First-principles data

[r²SCAN+rVV10] MgIn2S4 (space group Fd-3m): E_form = -1.05 eV per atom
[HSE06+D3] rhombohedral Ca₂AsI (space group R-3m, rhombohedral): computed E_g = 2.06 eV
[r²SCAN] tetragonal CaCu₂P₂ (space group I4/mmm, tetragonal): E_form = -0.65 eV per atom
[r²SCAN] Cs2SrV2O7 (space group R-3m): atomic volume = 21.7 A^3/atom
[r²SCAN] orthorhombic ZnSi₂P₃ (space group Imm2, orthorhombic): atomic volume = 18.7 A^3/atom
[r²SCAN] cubic PdBi₂ (space group Pa-3, cubic): magnetic moment = 0.00 μB per atom
[r²SCAN] tetragonal La₂TaON₃ (space group I4mm, tetragonal): high-frequency relative permittivity = 8.34, lowest optic-mode frequency ω_opt,min = 65 1/cm, top of the phonon spectrum at Γ with the LO–TO correction applied = 773 1/cm, greatest of the three principal refractive indices = 2.99, largest principal Born effective charge of Ta = 9.06 e
[r²SCAN+rVV10 with independent particles and HSE06's gap] tetragonal InSn₂Cl₅ (space group I4/mcm, tetragonal): IPA optical dielectric constant = 5.03, Abbe's number = 13.5, polarization anisotropy of the absorption onset = 0.09 eV, absorption coefficient at 589 nm = 0.00 per μm
[a calculation of masses (PBEsol's bands fitted to HSE06's, with spin-orbit coupling)] trigonal BaSr₂Sb₂ (space group P-3m1, trigonal): HSE06 mean hole effective mass m_h* = 0.72 m_0, valence band complexity factor N_v*K* from HSE06 = 1.7, hole density-of-states effective mass (HSE06) = 1.02 m_0, HSE06 hole effective mass along the lightest direction = 0.31 m_0, HSE06 hole effective mass along the heaviest direction = 2.09 m_0, smallest HSE06 direct gap between the top two valence bands near the band edge = 0.35 eV
[r²SCAN+rVV10] LiAgTe (space group P4/nmm): lowest zone-center optical phonon frequency = 48 1/cm, top of the phonon spectrum at Γ with the LO–TO correction applied = 298 1/cm
[r²SCAN] monoclinic K₄Ge₂SiTe₆ (space group P2₁, monoclinic): magnetic moment = 0.00 μB per atom
[r²SCAN] double perovskite Sr2AlTaO6 (space group Fm-3m): high-frequency relative permittivity = 4.02, lowest zone-center optical phonon frequency = 47 1/cm, top of the phonon spectrum at Γ with the LO–TO correction applied = 868 1/cm
[r²SCAN] PdTe (space group R3m): electrical resistivity of a square nanowire 8 nm wide at room temperature (r2SCAN) = 26.3 uOhm cm
[isotropic Eliashberg theory in PBEsol] Au2Bi (space group Fd-3m): isotropic Eliashberg T_c = 0.4 K [lab value: superconducting temperature 1.8 K]
[HSE06] rhombohedral Na₂AgInF₆ (space group R3, rhombohedral): computed E_g = 4.53 eV
[at 0 K, r²SCAN+rVV10] monoclinic arsenic trisulfide (As₂S₃) (space group P2₁, monoclinic): maximum clamped Pockels coefficient r^S = 5.76 pm/V, maximum clamped electro-optic figure of merit n³r = 94.4 pm/V, maximum clamped electro-optic figure of merit n³r/ε (ε along the field) = 10.25 pm/V
[r²SCAN] rhombohedral Sr₂Rh₃As (space group R-3m, rhombohedral): calculated density = 8.20 g cm⁻³, decomposition energy (negative if stable) = 44 meV per atom, E_coh = 4.39 eV per atom, DOS at the Fermi level = 0.45 per eV per atom
[PBEsol] Cu3In2Al (space group P6/mmm): atomic volume = 17.1 A^3/atom
[HSE06] KBa2Bi3O9 (space group P-3m1): computed E_g = 0.00 eV
[HSE06] AgZnF3 (space group Pm-3m): magnetic moment = 0.00 μB per atom
[an independent-particle absorption spectrum (r²SCAN, shifted to HSE06's gap)] rhombohedral Ba₂PCl (space group R-3m, rhombohedral): photon energy at α = 1 × 10⁴ cm⁻¹ = 1.91 eV, IPA optical dielectric constant = 5.20, polarization anisotropy of the absorption onset = 0.10 eV, computed energy of the absorption threshold above the fundamental gap = 0.01 eV
[r²SCAN] orthorhombic Cs₂Al₂As₂O₇ (space group Imm2, orthorhombic): static dielectric constant ε_0 = 6.7
[r²SCAN+rVV10] monoclinic Rb₂HfI₆ (space group P2₁/c, monoclinic): computed E_g = 2.60 eV
[HSE06] orthorhombic Ag₂PbSiS₄ (space group Ama2, orthorhombic): computed minimum direct band gap = 2.26 eV